Task: estimate the HISS result for the (010) surface of CsTlTeSe2 (C2/m) (8.1 Å film).
Answer: E_vac − E_CBM 3.67 eV